{"formula": "Li₂CaOsO₆", "sg": "No. 14", "xc": "r²SCAN", "principal EFG component Vzz at the Os site [×10²¹ V/m²]": 13.7, "η of the EFG at Os": 0.11, "magnitude of e²qQ/h at the Os site [MHz]": 285, "max. NQR freq. (Os) [MHz]": 143}
{"formula": "NaGaH₃BP₂O₁₀", "sg": "No. 15", "case": "hole transport", "xc": "r2SCAN + SOC", "remark": "The holes are so heavy that they may hop rather than move in bands, which the calculation assumes", "maximum power factor per unit relaxation time (PF/τ) at 300 K [×10¹⁰ W/(m K² s)]": 10, "maximum power factor per unit relaxation time (PF/τ) at 600 K [×10¹⁰ W/(m K² s)]": 12, "maximum power factor per unit relaxation time (PF/τ) at 900 K [×10¹⁰ W/(m K² s)]": 12}
{"formula": "Pt₂AuB", "sg": "No. 160", "case": "Au-197 Moessbauer spectrometry", "xc": "r²SCAN", "quadrupole splitting (QS) at the Au site [mm/s]": -1.91, "principal EFG component Vzz at the Au site [×10²¹ V/m²]": -18.0, "η of the EFG at Au": 0.00}
{"formula": "Y2IrPt3Ga4", "sg": "P-4m2", "xc": "r²SCAN", "principal EFG component Vzz at the Ir site [×10²¹ V/m²]": 7.50, "η of the EFG at Ir": 0.00, "magnitude of e²qQ/h at the Ir site [MHz]": 148, "max. NQR freq. (Ir) [MHz]": 74.0}